Mg₂Cd₂ZnSe₅ [Imm2] was studied in PBEsol, where its V/N equals 26.1 Å³ per atom.